Task: estimate the PBE+D3 result for Sb4S3Te3 in Cm.
Answer: calculated lowest direct band-gap energy E_dir 0.571 eV

Task: estimate the DFT (r2SCAN) result for N_{O} (4-fold site) in HfZr2TiO8 in Fmm2 (1 in 16).
Answer: substitution energy 5.46 eV